Q: What does PET-OMAD-S (machine-learned potential) give for trigonal Al₂BN₂Sb (P3m1, no. 156) (remark: doubtful: it includes the strain energy of another functional's geometry)?
A: The formation energy from the elements is -0.50 eV per atom.